First-principles data

Within HSE06, Sr₂Ca₂Pt₂Pd (No. 160) is found to have a theoretical band gap Eg of 0.00 eV.
Within HSE06, BiInO3 (Pna21) is found to have a theoretical band gap Eg of 4.23 eV.
Within HSE06, Sc₂Zr₂Fe₂Si₃Ge (No. 8) is found to have a theoretical band gap Eg of 0.00 eV.
Within HSE06+D3, a freestanding sheet of C₃NH₅Br (No. 2) (2-layer-thick film) is found to have a theoretical band gap Eg of 4.95 eV.